Within r2SCAN+rVV10, SiTe in Cmc21 (at 300 K) is found to have a 100 × F_cubic/F_harmonic at classical thermal displacements of 17, a percent 4-phonon contribution to τ⁻¹ of heat-carrying phonons of 10 and a coherence contribution to lattice thermal conductivity in percent of 0.00.
Within r²SCAN, As2AuCuNa4 in No. 12 (evaluated at temperature T = 300 K) is found to have a 100 × F_cubic/F_harmonic at classical thermal displacements of 25, a percent 4-phonon contribution to τ⁻¹ of heat-carrying phonons of 12 and a coherence contribution to lattice thermal conductivity in percent of 10.
AgGaS4Sn in No. 82 (evaluated at temperature T = 600 K) was studied in r2SCAN+rVV10, where its 100 × F_cubic/F_harmonic at classical thermal displacements equals 27, its percent 4-phonon contribution to τ⁻¹ of heat-carrying phonons equals 33 and its coherence contribution to lattice thermal conductivity in percent equals 10.
Within r2SCAN+U, Ba3MoNb2O9 in No. 164 (evaluated at temperature T = 600 K) is found to have a 100 × F_cubic/F_harmonic at classical thermal displacements of 21, a percent 4-phonon contribution to τ⁻¹ of heat-carrying phonons of 10 and a coherence contribution to lattice thermal conductivity in percent of 15.
Within r2SCAN+U+rVV10, CdI2-type I2V (evaluated at temperature T = 300 K) is found to have a 100 × F_cubic/F_harmonic at classical thermal displacements of 20, a percent 4-phonon contribution to τ⁻¹ of heat-carrying phonons of 10 and a coherence contribution to lattice thermal conductivity in percent of 0.00.
FO2Ru in No. 52 (evaluated at temperature T = 600 K) was studied in r²SCAN, where its 100 × F_cubic/F_harmonic at classical thermal displacements equals 24, its percent 4-phonon contribution to τ⁻¹ of heat-carrying phonons equals 20 and its coherence contribution to lattice thermal conductivity in percent equals 10.
Within r²SCAN, orthorhombic BaSi2 in Pnma (at 600 K) is found to have a 100 × F_cubic/F_harmonic at classical thermal displacements of 28, a percent 4-phonon contribution to τ⁻¹ of heat-carrying phonons of 9 and a coherence contribution to lattice thermal conductivity in percent of 18.
INaO6Sr2 in No. 14 (evaluated at temperature T = 600 K) was studied in r²SCAN, where its 100 × F_cubic/F_harmonic at classical thermal displacements equals 19, its percent 4-phonon contribution to τ⁻¹ of heat-carrying phonons equals 20 and its coherence contribution to lattice thermal conductivity in percent equals 32.